Calculated properties

Sn4NiPd2 (No. 166), Ga_Sn defect (7-fold site), substitution level 1/16
functional: rev-vdW-DF2
density of states within about 0.4 eV of the Fermi level: 0.382 states/eV per atom

TiRh2Sn (I4/mmm), Mn substituting for Ti, 1 in 8
functional: optPBE-vdW
density of states within about 0.4 eV of the Fermi level: 0.571 states/eV per atom
spin polarisation near the Fermi level: 5.04 %
net spin moment of the cell: 4.406 μB
largest spin moment on one atom: 3.706 μB

Ni4Nb2TaHfSi8 (No. 107)
functional: EV93
density of states within about 0.4 eV of the Fermi level: 0.538 states/eV per atom
spin polarisation near the Fermi level: -7.92 %
largest spin moment on one atom: 0.297 μB

PdPt2Co (No. 123), Mn_Pd defect, substitution level 1/8
functional: DFT (r2SCAN)
density of states within about 0.4 eV of the Fermi level: 0.874 states/eV per atom
spin polarisation near the Fermi level: -39.20 %
net spin moment of the cell: 28.49 μB
largest spin moment on one atom: 4.201 μB

InWO4 (No. 14)
functional: r2SCAN-L
density of states within about 0.4 eV of the Fermi level: 0.415 states/eV per atom

ZrScSi (No. 157)
functional: DFT (PBEsol)
density of states within about 0.4 eV of the Fermi level: 1.075 states/eV per atom

HfZr5N3 (Cmmm), neutral Zr vacancy (site 3 of 4), 36-atom cell
functional: r2SCAN+SOC
density of states within about 0.4 eV of the Fermi level: 0.526 states/eV per atom

LaZnGa3 (I4mm), neutral La-on-Zn antisite, 25-atom cell
functional: HISS
density of states within about 0.4 eV of the Fermi level: 0.240 states/eV per atom

cubic Laves phase Co2Ta
functional: DFT (PBEsol)
density of states within about 0.4 eV of the Fermi level: 1.392 states/eV per atom
spin polarisation near the Fermi level: -11.04 %
largest spin moment on one atom: 0.321 μB

Bi2PdLa (No. 12), neutral La_i defect, 32-atom supercell
functional: hybrid DFT (HSE06)
density of states within about 0.4 eV of the Fermi level: 0.391 states/eV per atom

Mg2InN (R-3m), neutral In vacancy, 28-atom cell
functional: DFT (r2SCAN)
density of states within about 0.4 eV of the Fermi level: 0.244 states/eV per atom

Ag2La2O5 (No. 12), Hg_Ag defect, substitution level 1/8
functional: BLYP
density of states within about 0.4 eV of the Fermi level: 0.189 states/eV per atom

MnRh2Ga4 (P4/mmm), neutral Rh-on-Ga antisite, 28-atom cell
functional: DFT (PBEsol)
density of states within about 0.4 eV of the Fermi level: 0.547 states/eV per atom
spin polarisation near the Fermi level: 1.86 %
largest spin moment on one atom: 2.488 μB

1T-vanadium diselenide, Sb_V defect, substitution level 1/9
functional: r2SCAN+D3(BJ)
density of states within about 0.4 eV of the Fermi level: 0.446 states/eV per atom
spin polarisation near the Fermi level: 65.27 %
net spin moment of the cell: 9.339 μB
largest spin moment on one atom: 1.544 μB

Hf4Zr3C7 (Cm)
functional: hybrid DFT (HSE06)
density of states within about 0.4 eV of the Fermi level: 0.106 states/eV per atom

Ba2CaTcO6 (I4/m)
functional: DFT (PBEsol)
density of states within about 0.4 eV of the Fermi level: 0.508 states/eV per atom

CuNiYLa (No. 38), neutral Ni_Cu defect, 24-atom supercell
functional: DFT (PBEsol)
density of states within about 0.4 eV of the Fermi level: 0.849 states/eV per atom

NbVMoAl (Ama2)
functional: DFT (r2SCAN)
density of states within about 0.4 eV of the Fermi level: 1.062 states/eV per atom
energy of mixing from V2MoAl and Nb2MoAl in the Ama2 structure: 38.92 meV/atom

CuAgHf (No. 123)
functional: WC
density of states within about 0.4 eV of the Fermi level: 0.475 states/eV per atom

CaPd2PAs (I4mm), Bi substituting for As, 1 in 9
functional: DFT (r2SCAN)
density of states within about 0.4 eV of the Fermi level: 0.383 states/eV per atom

CoRuTaTi (No. 47)
functional: r2SCAN+rVV10
density of states within about 0.4 eV of the Fermi level: 0.485 states/eV per atom
spin polarisation near the Fermi level: 46.70 %
largest spin moment on one atom: 1.618 μB

Co2Mn27 (No. 8), two widely spaced dopants
functional: DFT (PBEsol)
density of states within about 0.4 eV of the Fermi level: 1.282 states/eV per atom
spin polarisation near the Fermi level: 3.20 %
net spin moment of the cell: 5.596 μB
largest spin moment on one atom: 1.886 μB
interaction energy of the pair (negative for attraction): -0.356 eV

rhombohedral B13C2
functional: DFT (r2SCAN)
density of states within about 0.4 eV of the Fermi level: 0.211 states/eV per atom

Ga2AgAu4La (No. 166)
functional: SOGGA11
remark: doubtful
density of states within about 0.4 eV of the Fermi level: 0.369 states/eV per atom